First-principles data

| Formula | Space group | Case | Theory | Result | measured |
|---|---|---|---|---|---|
| Mg3SbBi | P3m1 | +1.6% biaxial strain in the (0001) plane, other dimensions held | MACE-MPA-0 (machine-learned potential) | energy relative to the unstrained structure 3.744 meV/atom; ⟨σ∥⟩ (tension positive) 1.302 GPa | - |
| type-VIII clathrate silicon | - | - | DFT (r2SCAN) | calculated min. direct gap 1.634 eV | Si (diamond, Fd-3m): smallest direct gap = 3.4 eV (approximate) |